DFT results

Compound & Space group & Case & Theory & Remark & Result \\
\hline
Dy5Pd2Tl & I4/mcm & point defect H_i & r2SCAN & 4f moments left out & H binding energy (one added atom) 1.24 eV; V(host + one H atom) − V(host) 0.1 Å^3; change in total magnetization of the cell upon insertion of one H atom -1.36 μ_B \\
K2Li3InO4 & Ibam & - & r2SCAN & - & magnetization M 0.00 μB/atom \\